| Formula | Case | Method | Remark | Result |
|---|---|---|---|---|
| bare Ru(0001) | (cyclopentadienyl)trimethoxohafnium adsorbed on a full inhibitor layer of (dimethylamino)trimethylsilane (bound by SiMe3(NMe2) → SiC5H14N* + ½ H2; 1.9 per nm²), 1.57 nm² cell | optB88-vdW//r²SCAN+rVV10 | not checked against measurements | energy of molecular adsorption, with negative values meaning bound -0.72 eV |
| two-atom system of uncharged Ne and I in free space | lowest state found, E(AB) − E(A) − E(B) | scalar-relativistic ωB97M-V | not checked against measurements | interaction energy at a separation of 1.8 Å 4.308 eV; interaction energy at a separation of 2 Å 2.152 eV; interaction energy at a separation of 2.2 Å 1.047 eV; interaction energy at a separation of 2.4 Å 0.491 eV; interaction energy at a separation of 2.6 Å 0.216 eV; interaction energy at a separation of 2.8 Å 0.085 eV |
| gaseous BF2(NHMe2) | name: (dimethylamine)difluoroboron | ωB97M-V//ωB97X-D3(BJ) | not checked against measurements | ionization energy (adiabatic) 4.81 eV |
| antipolar orthorhombic (Pbca) ZrO2 with Ce on 12.5% of the cation sites, with the dopants clustered on neighbouring sites | relaxed lattice, Zr₂₈Ce₄O₆₄ simulation cell | HSE06 on r²SCAN+rVV10 geometries | not checked against measurements | theoretical band gap (counting any defect levels) 4.0 eV |